Calculated properties

1. Ta₅V in P4/mmm: DFT-HSE06 compression modulus 202 GPa
2. HfZr2TiO8 in Imm2: DFT-r2SCAN volume 12.2 Å³ per atom
3. Ga₃NAs₂ in P3m1, +1.2% biaxial strain in the (10-10) plane: DFT-HSE06 density of states within about 0.2 eV of the Fermi energy 0.065 states/eV per atom, E_strained − E_unstrained 2.682 meV/atom, mean in-plane stress σ_∥ (positive = tensile) 1.855 GPa
4. CaCo₂BP in I4mm: DFT-PBEsol density of states within about 0.2 eV of the Fermi energy 0.388 states/eV per atom, isotropic shear modulus μ (Hill approximation) 81.65 GPa, Hill-averaged Young's modulus 191.7 GPa, c11 281.2 GPa, c12 84.68 GPa, c13 54.85 GPa